Calculated properties

Within PBEsol on r2SCAN geometries, Co diffusing by the vacancy mechanism in dititanium nitride (space group P42/mnm, tetragonal) (on the Ti sublattice, in a pair with one Ti vacancy) is found to have a Co magnetic moment at the saddle point of 0.0 Bohr magnetons.
Co migration by the vacancy mechanism in TiAl3 (space group I4/mmm) (on Al's site, paired with a vacancy of Al) was studied in RPBE on r2SCAN geometries, where its magnetic moment of Co in the lowest-energy state equals 0.97 Bohr magnetons.
Co on V's site in V2AlC (space group P63/mmc) was studied in RPBE on r2SCAN geometries, where its local magnetic moment on Co equals 0.0 Bohr magnetons.
Co interstitial migration in molybdenum monocarbide (space group P-6m2, hexagonal) was studied in PBEsol on r2SCAN geometries, where its Co magnetic moment at the saddle point equals 0.0 Bohr magnetons.
Co on Ru's site at the coherent twin boundary on (10-12) in Ru (space group P63/mmc) was studied in r2SCAN meta-GGA, where its magnetic moment of Co (on the tighter site in the fault plane) equals 1.59 μB and its magnetic moment of the cobalt atom at a site remote from the fault plane equals 1.59 Bohr magnetons.
Co migration by the vacancy mechanism in Al3Sc (space group Pm-3m) (on Al's site, paired with a vacancy of Al) was studied in RPBE on r2SCAN geometries, where its magnetic moment of Co in the lowest-energy state equals 0.64 Bohr magnetons.
A substitutional Co dopant in hafnium (space group P63/mmc, hexagonal) was studied in r2SCAN meta-GGA, where its local magnetic moment on Co equals 1.65 Bohr magnetons, its relaxation volume equals -9.0 Å^3 and its minimum Co-Hf distance equals 2.72 Å.